compound; space group; case; observed; functional; remark; result
TiCrC2; R-3m; -; -; r2SCAN, for the best-conducting or the mean polarisation; above a zero of ε1 at 1.18 eV that is too damped to count; lowest plasmon energy for the most conductive or the average polarisation 12.14 eV
In2As2Te5; P-3m1; -; -; r²SCAN; -; "lowest plasma energy ħω_p over all polarisations 1.63 eV; plasma frequency anisotropy ωp,mid/ωp,max along the principal axes 1; ⟨ε2^inter⟩ (λ = 800–2500 nm) 39.1"
Mg5Pd2In4; Pbam; -; -; r2SCAN, from the optical spectrum; -; intraband plasma energy ħω_p 5.29 eV
Y5Bi4Te; I4/m; -; -; r2SCAN+rVV10; -; volume per atom 30.7 Å³ per atom
BaTi2O5 (BT2); Pnma; (110) face; -; r²SCAN; -; γ_surf 0.83 J m⁻²
PtSnSe; P213; -; -; vdW-DF3-opt2; -; formation energy -0.57 eV per atom
Hf2Pd3P3; Pnma; (301) face; -; GGA-PBEsol; -; γ_surf 1.57 J m⁻²
Ho2HgPb3; Cmmm; -; -; r2SCAN, for the best-conducting or the mean polarisation; -; lowest plasmon energy for the most conductive or the average polarisation 13.06 eV
Ba7SrTi8O24; I4mm; -; -; HSE; -; volume per atom 12.8 Å³ per atom
HoScO3; Pnma; -; -; r2SCAN+rVV10; -; "rigidity modulus 92 GPa; elastic modulus 237 GPa"
NiTaO4; I41md; -; -; r²SCAN; -; magnetization M 0.17 Bohr magnetons per atom
chalcopyrite AgGaS2; I-42d; -; -; PBEsol, with HSE06's band energies; -; "relative contribution of acoustic phonons to the resistivity for conduction electrons, to the nearest 5 per cent 5 %; momentum relaxation time τm of electrons 58 fs; electron mobility along the highest-mobility axis (full matrix elements) 510 cm2/V·s; magnitude of the Seebeck coefficient at an electron concentration of 10¹⁸ cm⁻³ in that model 250 μV K⁻¹; electron density-of-states effective mass (HSE06) 0.19 m₀; ab-plane electron mobility μe for tetragonal, trigonal or hexagonal symmetry 490 cm2/V·s"
Sr5Hg2; C2/c; (11-1) face; -; r²SCAN; -; work function Φ 2.65 eV
hexagonal close-packed nickel; -; -; "Ni (Fm-3m): cohesive energy = 103 kcal/mol (heat of atomisation); Ni (fcc, Fm-3m): density = 8.91 g/cm³ (298 K)"; r²SCAN; -; "mass per unit volume 9.24 g/cm^3; E_compound − E_competing phases 47 meV/atom; cohesion energy 4.61 eV per atom; DOS(EF) 1.53 per eV per atom"
AlGeTe3; P-31m; -; -; HSE06+D3; -; magnetization M 0.00 Bohr magnetons per atom
La3AlO6; Ia-3; -; -; HSE; -; magnetization M 0.00 Bohr magnetons per atom
V7Ir; Im-3m; -; -; r²SCAN; -; magnetization M 0.00 Bohr magnetons per atom
Bi2OS2; C2/m; -; -; r2SCAN+rVV10; -; "a-axis lattice thermal conductivity at 300 K (r2SCAN, phonon BTE) 1.09 W m-1 K-1; lattice contribution to the thermal conductivity along b at 300 K (Boltzmann transport, r2SCAN meta-GGA) 4.55 W m-1 K-1; lattice contribution to the c-axis thermal conductivity at 300 K from Boltzmann transport theory at the r2SCAN level 1.43 W m-1 K-1; thermal-conductivity-weighted median phonon mean free path at 300 K from r2SCAN BTE calculations 12.4 nm; isotope-pure κph at T = 300 K, averaged over directions (BTE, r2SCAN) 2.34 W m-1 K-1; τ_4ph⁻¹/τ_tot⁻¹ for heat-carrying modes (r2SCAN-BTE, T = 300 K) 11.0 %"
Hg6Sb5Br7; Pa-3; -; -; HSE; -; calculated minimum direct band gap 1.98 eV
CaCu2O2; Pnma; (010) face; -; r²SCAN; -; ionization energy 4.03 eV
Cu2AlS3; Cc; -; -; Boltzmann equation in r2SCAN; "without scattering by electrons; metallic, and in good metals electrons carry most of the heat; the lattice part leaves out scattering by electrons, so may be too high"; "r2SCAN Boltzmann-transport lattice thermal conductivity anisotropy (highest/lowest direction) at 300 K 1.19; lattice contribution to the thermal conductivity along the least conducting axis at 300 K, calculated by solving the BTE with the r²SCAN functional 10.04 W m-1 K-1; r²SCAN-calculated mean κph at 300 K 10.89 W m-1 K-1"
Sr2In2SeS4; P-3m1; temperature: 300, mass of: Sr, mass: 40.1; -; Boltzmann equation in r2SCAN+rVV10, with Sr's mass set to 40.1; -; "orientation-averaged phonon thermal conductivity at 300 K from the Boltzmann transport equation using r²SCAN and a modified mass for one element 5.28 W m-1 K-1; phonon thermal conductivity κph in the highest-κ direction at 300 K, from the Boltzmann equation with r2SCAN and a modified mass for one element 6.88 W m-1 K-1; smallest principal component of the lattice thermal conductivity tensor at 300 K from the Boltzmann transport equation with r²SCAN and a modified mass for one element 2.09 W m-1 K-1; lattice thermal conductivity anisotropy κ_max/κ_min at 300 K with one element's mass changed (BTE, r2SCAN) 3.30; isotopically pure average lattice thermal conductivity at 300 K (r2SCAN, BTE, one element's mass changed) 5.32 W m-1 K-1; average phonon linewidth-to-frequency ratio at 300 K from the r2SCAN Boltzmann transport equation with the mass of one element modified 1.77 %"
PrGeO; R-3m; -; -; r²SCAN; -; bulk elastic modulus 97 GPa
LaMgNi2Ge2; P-3m1; -; -; r²SCAN; -; magnetization M 0.00 Bohr magnetons per atom